Calculated properties

Al on Si's site with added H near the interface of nitrided SiO2 on the polar faces of 4H-SiC (5.8 Å into the 4H-SiC from interface 1, the Si face, (0001), of 4H-SiC against nitrided SiO2) was studied in HISS (remark: one site in one model; not checked against measurements), where its dissociation energy for release of a free H atom, defect charge q = 0 in both initial and final states equals 2.30 eV, its dissociation energy for release of a free H atom, defect charge q = -1 in both initial and final states equals -0.85 eV, its E_b(H) (free-atom reference, E_F = E_V of 4H-SiC, positive if bound) equals 2.59 eV, its H binding energy relative to the gas-phase atom (positive when bound, E_F midway between the VBM and CBM of 4H-SiC) equals 1.31 eV and its hydrogen binding energy referenced to the isolated atom in the n-type limit (Fermi energy at the CBM of 4H-SiC, positive if favorable) equals 0.67 eV.

Within HISS, near-interfacial V_O defect with one H atom added, a-HfO2 on a-Al2O3 (0.1 Å into the amorphous Al2O3 from interface 1) (remark: one site in one model; the defect moves or rebonds away from this site; a lower structure may be missing; the passivant doesn't stay bonded at the defect; a nearby site is lower; a lower state of another sort isn't counted; includes a wider rearrangement of the stack; not checked against measurements) is found to have a dissociation energy for release of a free H atom, defect charge q = +2 in both initial and final states of -0.33 eV.

Within HISS, an O dangling bond (backed by one Al and one H) with added H near the interface of amorphous Al2O3 on monolayer WSe2 (0.8 Å into the amorphous Al2O3 from interface 2) (remark: one site in one model; a lower structure may be missing; not checked against measurements) is found to have a passivation energy relative to a free H atom (positive for binding), E_F at the valence-band edge of monolayer WSe2 of 4.19 eV, a ΔE_b (positive if bound) vs. a free H atom, E_F = (E_VBM + E_CBM)/2 of monolayer WSe2 of 3.28 eV and a passivation energy relative to a free H atom (positive for binding), E_F at the conduction-band edge of monolayer WSe2 of 2.37 eV.

C on N's site with added H near the interface of pseudomorphic Al0.25Ga0.75N on GaN(0001) (4.2 Å into the GaN from interface 1, the Ga face, (0001), of GaN against Al0.25Ga0.75N) was studied in HISS (remark: one site in one model; the passivant doesn't stay bonded at the defect; not checked against measurements), where its dissociation energy for release of a free H atom, defect charge q = +1 in both initial and final states equals 2.99 eV.

Within HSE06+D3(BJ), an O dangling bond (backed by three Hf) with added H near the interface of amorphous HfO2 on monolayer MoS2 (1.5 Å into the amorphous HfO2 from interface 2) (remark: one site in one model; a lower structure may be missing; not checked against measurements) is found to have a dissociation energy for release of a free H atom, defect charge q = 0 in both initial and final states of 5.00 eV, a ΔE_b (positive if bound) vs. a free H atom, E_F = (E_VBM + E_CBM)/2 of monolayer MoS2 of 4.30 eV and a passivation energy relative to a free H atom (positive for binding), E_F at the conduction-band edge of monolayer MoS2 of 3.24 eV.

Within HISS, near-interfacial V_O defect with one H atom added, a-HfO2 on a-SiO2 (2.7 Å into the amorphous HfO2 from interface 1) (remark: one site in one model; includes a wider rearrangement of the stack; a lower structure may be missing; the passivant doesn't stay bonded at the defect; a nearby site is lower; a lower state of another sort isn't counted; not checked against measurements) is found to have a H binding energy with E_F at the valence band edge of a-HfO2 (free-atom reference, positive = bound) of 5.51 eV and a H binding energy with E_F at midgap of a-HfO2 (free-atom reference, positive = bound) of 2.33 eV.

the V_Ga-H complex near the interface of Al2O3 on As-terminated In0.5Ga0.5As(001) (5.4 Å into the In0.5Ga0.5As from interface 1, the upper As-terminated (001) face of In0.5Ga0.5As against Al2O3) was studied in HISS (remark: one site in one model; the defect moves or rebonds away from this site; includes a wider rearrangement of the stack; not checked against measurements), where its dissociation energy for release of a free H atom, defect charge q = +2 in both initial and final states equals 2.55 eV, its dissociation energy for release of a free H atom, defect charge q = +1 in both initial and final states equals 2.00 eV, its dissociation energy for release of a free H atom, defect charge q = 0 in both initial and final states equals 2.79 eV and its E_bind(H) (relative to the isolated atom, ε_F at the VBM of In0.5Ga0.5As, positive if exothermic) equals 2.25 eV.

Si on Ga's site with added H near the interface of Al2O3 on GaN(0001) (6.1 Å into the GaN from interface 1, the Ga face, (0001), of GaN against Al2O3) was studied in HSE06 (remark: one site in one model; the passivant doesn't stay bonded at the defect; not checked against measurements), where its dissociation energy for release of a free H atom, defect charge q = +1 in both initial and final states equals -0.72 eV, its E_bind(H) (relative to the isolated atom, ε_F at the VBM of GaN, positive if exothermic) equals 2.74 eV and its E_b vs. free H atom (E_F = E_v + E_g/2 in GaN, > 0 if bound) equals 1.13 eV.

Within HSE06, near-interfacial V_O defect with one H atom added, a-ZrO2 on a-Al2O3 (1.9 Å into the amorphous Al2O3 from interface 1) (remark: one site in one model; includes a wider rearrangement of the stack; not checked against measurements) is found to have a dissociation energy for release of a free H atom, defect charge q = +1 in both initial and final states of 4.11 eV and an E_b(H) at E_F = E_C of a-ZrO2 (vs. free H atom, E_b > 0 means bound) of 2.02 eV.

Al on Ga's site with added H near the interface of amorphous SiO2 on β-Ga2O3(-201) (2.5 Å into the β-Ga2O3 from interface 1) was studied in HSE06 (remark: one site in one model; includes a wider rearrangement of the stack; its depth differs with its charge; not checked against measurements), where its dissociation energy for release of a free H atom, defect charge q = +2 in both initial and final states equals 3.67 eV and its binding energy (positive if bound) relative to a free H atom (Fermi level at the VBM of β-Ga2O3) equals 5.06 eV.

a Si dangling bond (backed by three Si) with added H near the interface of HfO2/SiO2 on Si(001) (0.6 Å into the Si from interface 1, the upper (001) face of Si against SiO2) was studied in HSE06 (remark: one site in one model; a lower structure may be missing; this method missed its lab check), where its dissociation energy for release of a free H atom, defect charge q = 0 in both initial and final states equals 3.45 eV, its hydrogen binding energy referenced to the free atom for a Fermi level at the silicon valence band edge (positive when bound) equals 3.45 eV, its H binding energy with respect to the isolated atom, Fermi energy at the centre of the Si band gap (positive if binding is favourable) equals 3.45 eV and its E_bind (isolated H atom reference, E_F = E_CBM(Si), > 0 if bound) equals 3.14 eV.

an O dangling bond (backed by one Si) with added H near the interface of amorphous SiO2 on monolayer MoS2 (2.4 Å into the amorphous SiO2 from interface 2) was studied in HSE06+D3(BJ) (remark: one site in one model; a lower structure may be missing; this method missed its lab check), where its dissociation energy for release of a free H atom, defect charge q = 0 in both initial and final states equals 5.48 eV, its passivation energy relative to a free H atom (positive for binding), E_F at the valence-band edge of monolayer MoS2 equals 5.48 eV, its ΔE_b (positive if bound) vs. a free H atom, E_F = (E_VBM + E_CBM)/2 of monolayer MoS2 equals 4.99 eV and its passivation energy relative to a free H atom (positive for binding), E_F at the conduction-band edge of monolayer MoS2 equals 3.93 eV.

Within r2SCAN, a Si vacancy with added H near the interface of Si3N4 on Si(001) (3.8 Å into the Si from interface 1) (remark: one site in one model; the defect moves or rebonds away from this site; includes a wider rearrangement of the stack; a broken-symmetry spin state; not checked against measurements) is found to have an E_bind (isolated H atom reference, E_F = E_CBM(Si), > 0 if bound) of 2.37 eV.

near-interfacial V_O defect with one H atom added, a-Al2O3 on a-In3GaZn2O8 (5.2 Å into the amorphous Al2O3 from interface 1) was studied in HISS (remark: one site in one model; the defect moves or rebonds away from this site; a lower state of another sort isn't counted; a lower structure may be missing; the passivant doesn't stay bonded at the defect; includes a wider rearrangement of the stack; not checked against measurements), where its E_b(H) at E_F = E_C of a-In3GaZn2O8 (vs. free H atom, E_b > 0 means bound) equals 2.84 eV.

Within r2SCAN, a Si vacancy with added H near the interface of HfO2 on Si(001) (3.1 Å into the Si from interface 1, the upper (001) face of Si against HfO2) (remark: one site in one model; includes a wider rearrangement of the stack; its rebonding leaves an atom further out short of a bond; the passivant doesn't stay bonded at the defect; the defect moves or rebonds away from this site; its depth differs with its charge; not checked against measurements) is found to have a dissociation energy for release of a free H atom, defect charge q = +2 in both initial and final states of 2.75 eV and a H binding energy with respect to the isolated atom, Fermi energy at the centre of the Si band gap (positive if binding is favourable) of 2.75 eV.

Within HSE06, an O vacancy with added H near the interface of amorphous Al2O3 on amorphous SiO2 (0.5 Å into the amorphous SiO2 from interface 1) (remark: one site in one model; an unsure charge correction; not checked against measurements) is found to have a dissociation energy for release of a free H atom, defect charge q = +1 in both initial and final states of 4.65 eV and a H binding energy with E_F at midgap of a-Al2O3 (free-atom reference, positive = bound) of 3.38 eV.

Within HISS, an N vacancy with added H near the interface of Si2N2O on Si(001) (0.2 Å into the Si from interface 1) (remark: one site in one model; the defect moves or rebonds away from this site; includes a wider rearrangement of the stack; not checked against measurements) is found to have a dissociation energy for release of a free H atom, defect charge q = 0 in both initial and final states of 3.13 eV, a hydrogen binding energy referenced to the free atom for a Fermi level at the silicon valence band edge (positive when bound) of 2.32 eV, a H binding energy with respect to the isolated atom, Fermi energy at the centre of the Si band gap (positive if binding is favourable) of 3.03 eV and an E_bind (isolated H atom reference, E_F = E_CBM(Si), > 0 if bound) of 2.80 eV.

Within r2SCAN, N on Si's site with added H near the interface of pseudomorphic Si0.5Ge0.5 on Si(001) (3.1 Å into the Si from interface 1) (remark: one site in one model; not checked against measurements) is found to have a dissociation energy for release of a free H atom, defect charge q = 0 in both initial and final states of 2.93 eV, an E_bind(H) (relative to the isolated atom, ε_F at the VBM of Si0.5Ge0.5, positive if exothermic) of 2.93 eV, an E_b vs. free H atom (E_F = E_v + E_g/2 in Si0.5Ge0.5, > 0 if bound) of 2.89 eV and a H binding energy relative to the gas-phase atom (positive when bound, electron chemical potential at the Si0.5Ge0.5 CBM) of 2.69 eV.

Within HISS, a Si vacancy with added H near the interface of Si4O5N2 on Si(001) (3.4 Å into the Si from interface 1) (remark: one site in one model; a nearby site is lower; a lower state of another sort isn't counted; a broken-symmetry spin state; not checked against measurements) is found to have a dissociation energy for release of a free H atom, defect charge q = 0 in both initial and final states of 3.36 eV and a H binding energy with respect to the isolated atom, Fermi energy at the centre of the Si band gap (positive if binding is favourable) of 3.36 eV.

near-interfacial V_O defect with one H atom added, a-Al2O3 on a-InGaZn4O7 (0.4 Å into the amorphous Al2O3 from interface 2) was studied in HISS (remark: one site in one model; the defect moves or rebonds away from this site; a lower state of another sort isn't counted; an unsure charge correction; a lower structure may be missing; the passivant doesn't stay bonded at the defect; includes a wider rearrangement of the stack; not checked against measurements), where its H binding energy with E_F at the valence band edge of a-InGaZn4O7 (free-atom reference, positive = bound) equals 5.38 eV, its H binding energy with E_F at midgap of a-InGaZn4O7 (free-atom reference, positive = bound) equals 3.69 eV and its E_b(H) at E_F = E_C of a-InGaZn4O7 (vs. free H atom, E_b > 0 means bound) equals 1.99 eV.

Within HISS, P on Si's site with added H near the interface of SiO2 on Si(001) (model 3) (3.4 Å into the Si from interface 1) (remark: one site in one model; not checked against measurements) is found to have a dissociation energy for release of a free H atom, defect charge q = +1 in both initial and final states of 1.07 eV, a dissociation energy for release of a free H atom, defect charge q = 0 in both initial and final states of 2.33 eV, a hydrogen binding energy referenced to the free atom for a Fermi level at the silicon valence band edge (positive when bound) of 1.85 eV, a H binding energy with respect to the isolated atom, Fermi energy at the centre of the Si band gap (positive if binding is favourable) of 1.66 eV and an E_bind (isolated H atom reference, E_F = E_CBM(Si), > 0 if bound) of 2.33 eV.

C on O's site with added H near the interface of amorphous HfO2 on amorphous InGaZnO4 (6.7 Å into the amorphous InGaZnO4 from interface 1) was studied in r2SCAN (remark: one site in one model; includes a wider rearrangement of the stack; an unsure charge correction; the passivant doesn't stay bonded at the defect; a nearby site is lower; a lower state of another sort isn't counted; not checked against measurements), where its H binding energy with E_F at the valence band edge of a-InGaZnO4 (free-atom reference, positive = bound) equals 3.52 eV, its H binding energy with E_F at midgap of a-InGaZnO4 (free-atom reference, positive = bound) equals 2.76 eV and its E_b(H) at E_F = E_C of a-InGaZnO4 (vs. free H atom, E_b > 0 means bound) equals 2.01 eV.

Within HISS, an H-decorated N dangling bond with two Si neighbours near the interface of Si3N4 on the polar surfaces of Al0.25Ga0.75N (4.6 Å into the amorphous Si3N4 from interface 2, the N face, (000-1), of Al0.25Ga0.75N against Si3N4) (remark: one site in one model; a lower structure may be missing; not checked against measurements) is found to have a dissociation energy for release of a free H atom, defect charge q = 0 in both initial and final states of 4.80 eV, an E_b vs. free H atom (E_F = E_v + E_g/2 in Al0.25Ga0.75N, > 0 if bound) of 4.53 eV and a H binding energy relative to the gas-phase atom (positive when bound, electron chemical potential at the Al0.25Ga0.75N CBM) of 2.22 eV.

O-site C with added H close to the a-SiO2/a-InGaZnO4 interface (1.2 Å into the amorphous SiO2 from interface 1) was studied in HSE06 (remark: one site in one model; includes a wider rearrangement of the stack; an unsure charge correction; the passivant doesn't stay bonded at the defect; the defect moves or rebonds away from this site; not checked against measurements), where its dissociation energy for release of a free H atom, defect charge q = +4 in both initial and final states equals 2.21 eV.

Within r2SCAN, a Si dangling bond (backed by two Si and one Ge) with added H near the interface of SiO2 on Si0.5Ge0.5(001) strained to Si (0.8 Å into the Si0.5Ge0.5 from interface 2) (remark: one site in one model; a lower structure may be missing; the same calculation in HSE06 missed its lab check) is found to have a dissociation energy for release of a free H atom, defect charge q = 0 in both initial and final states of 3.40 eV, an E_bind(H) (relative to the isolated atom, ε_F at the VBM of Si0.5Ge0.5, positive if exothermic) of 3.40 eV, an E_b vs. free H atom (E_F = E_v + E_g/2 in Si0.5Ge0.5, > 0 if bound) of 3.39 eV and a H binding energy relative to the gas-phase atom (positive when bound, electron chemical potential at the Si0.5Ge0.5 CBM) of 3.18 eV.